First-principles data

Within DFT-PBEsol, AgCdInSe3 (Cc) is found to have an average volume per atom of 27.7 A^3/atom. Within WC, NbMo7 (P4/mmm) is found to have a density of states within about 0.2 eV of the Fermi energy of 0.553 states/eV per atom. CaRhCl6 (R-3) (+1.12% shear strain between [0001] and [11-20]) was studied in DFT-PBEsol, where its density of states within about 0.2 eV of the Fermi energy equals 0.745 states/eV per atom, its energy difference ΔE with respect to the unstrained lattice equals 0.166 meV/atom and its shearing stress (τ) equals 0.206 GPa. Al6GaP4As3 (R3m) was studied in DFT-HSE06, where its a-axis length equals 3.930 Å, its length of lattice vector c equals 67.36 Å, its density equals 3.208 g/cm³, its mean nearest-neighbour distance equals 2.390 Å, its shortest As nearest-neighbour distance equals 2.424 Å and its maximum first-shell bond length around arsenic equals 2.455 Å. Within MS0, CsRbNiC2 (P-6m2) (on the lattice of CsRbPtC2) is found to have a calculated min. direct gap of 1.111 eV. Within WC, CsAuHgS2 (Cmme) is found to have a hole eff. mass (directional harmonic avg.) of 0.557 m₀. Within DFT-PBEsol, HfTi2B4 (Immm) (remark: without LO-TO splitting) is found to have a top zone-centre optical mode of 799 cm^-1. SnVS4 (P-3m1) was studied in DFT (LDA), where its E_f equals -0.67 eV/atom. Within DFT-PBEsol, TaVNi4 (Pmmn) is found to have an average volume per atom of 12.0 A^3/atom. Hf6CoSe2 (P-62m) (+0.8% uniaxial strain along [1-100]) was studied in DFT-r2SCAN, where its a-axis length equals 7.479 Å, its length of lattice vector c equals 3.484 Å, its density equals 12.73 g/cm³, its mean nearest-neighbour distance equals 2.700 Å, its shortest Co nearest-neighbour distance equals 2.517 Å and its maximum first-shell bond length around cobalt equals 2.524 Å. Within DFT-r2SCAN, AgIn2H7 (R-3m) is found to have a density of states within about 0.2 eV of the Fermi energy of 0.208 states/eV per atom. Within v2-sregTM, C14H18Cu2Cl4N2 (C2/m) is found to have a calculated min. direct gap of 0.208 eV. Within AM05, TiMo2SiN2 (P4mm) (remark: doubtful: it includes the strain energy of another functional's geometry) is found to have an E_f of -0.33 eV/atom. Within r2SCAN+SOC, Cu2CdSnTe4 (Aem2) is found to have a calculated energy band gap of 0.00 eV. Ti6Co5Pd (Immm) was studied in DFT-r2SCAN, where its density equals 6.904 g/cm³, its mean nearest-neighbour distance equals 2.576 Å, its a-axis length equals 4.269 Å, its unit-cell parameter b equals 6.066 Å, its length of lattice vector c equals 12.79 Å and its average distance from the Pd site to its 8 nearest neighbors equals 2.671 Å. RbSeO2F (P21/m) (-1.6% biaxial strain in the (001) plane) was studied in DFT-HSE06, where its maximum first-shell bond length around fluorine equals 1.862 Å and its strain along the (001) plane normal equals 0.920 %.